When Ir₂Co₃ (Immm, #71) (under biaxial strain of -2.25% in the (001) plane, other dimensions fixed) is calculated with CHGNet 0.3.0 (machine-learned potential), the strain energy is 22.96 meV atom⁻¹ and the average in-plane stress (σxx + σyy)/2 (tensile > 0) is -14.08 GPa.
We ran WC on BaCaSn2O6 (P4/mmm) (remark: doubtful: it includes the strain energy of another functional's geometry) and found that its ΔEf is -2.2 eV atom⁻¹.
We ran DFT-LDA on Ba₂BiTaO₆ (P4/mmm, #123) (16 GPa) and found that its N(E) within ~0.2 eV of EF is 0.111 states/eV per atom.
When Eu2MoB2 (Pnma) is calculated with PBE+U, the ΔEf is 0.5 eV atom⁻¹.
We ran GGA-PBE on La₂ZnTi₃O₁₀ (I-4m2, #119) ((110) biaxial strain, ε = +0.8%) and found that its a is 3.845 Å, its lattice constant c is 27.62 Å, its calculated density is 5.260 g/cm3, its ⟨dNN⟩ is 1.994 Å, its distance from oxygen to the closest atom in its first coordination shell is 1.806 Å and its largest O–ligand distance in the first coordination shell is 1.981 Å.
We ran GGA-PBEsol on Lu₄Ti₃O₁₂ (R-3, #148) ((0001) biaxial strain, ε = -2%) (remark: doubtful) and found that its directional harmonic mean hole mass ⟨1/mh*⟩⁻¹ is 1.690 m0.
When Ga2AlPAs2 (P3m1) (-1.2% uniaxial strain along [0001]) is calculated with PW91, the strain energy is 1.363 meV atom⁻¹ and the stress along the uniaxial loading direction (positive for tension) is -1.591 GPa.
When Pb2ZrTiO6 (P4mm) is calculated with MACE-MPA-0 (machine-learned potential), the mean atomic volume is 15 A^3/atom.
When rocksalt TiN (uniaxial ε_[111] = +1.6%, ε⊥ = 0) is calculated with PET-OMAD-S (machine-learned potential), the strain energy is 3.437 meV atom⁻¹ and the stress along the uniaxial loading direction (positive for tension) is 7.309 GPa.
When Ti₅NiSnGe (Amm2, #38) is calculated with GGA-PBE, the ΔEf is -0.3 eV atom⁻¹.
When WSiC₂ (Cm, #8) ([100] axis strained uniaxially by +0.5%) is calculated with r²SCAN, the a is 27.05 Å, the lattice parameter b is 3.082 Å, the lattice constant c is 5.592 Å, the calculated density is 8.419 g/cm3, the ⟨dNN⟩ is 1.921 Å and the distance from carbon to the closest atom in its first coordination shell is 1.829 Å.
We ran GGA-PBE on HfO₂ (P4₂/nmc, #137) ((001) biaxial strain, ε = +1%) and found that its strain energy is 3.710 meV atom⁻¹ and its average in-plane stress (σxx + σyy)/2 (tensile > 0) is 5.483 GPa.
We ran PET-OMat-S (machine-learned potential) on Li₂NiCo₃O₈ (R3m, #160) and found that its mean atomic volume is 10 A^3/atom.
When ilmenite CdSnO₃ (R-3, #148) is calculated with SevenNet-l3i5+D3(BJ) (machine-learned potential), the ΔE relative to R32 is -43.98 meV atom⁻¹.
We ran GGA-PBEsol on SnSi₄C₅ (Imm2, #44) (remark: doubtful) and found that its mean electronic dielectric constant ε∞ is 7.727 and its n_avg (long-wavelength limit, mean over directions) is 2.780.
When InGaAlN₃ (P3m1, #156) is calculated with GGA-PBE (remark: doubtful), the calculated energy band gap is 0.7 eV.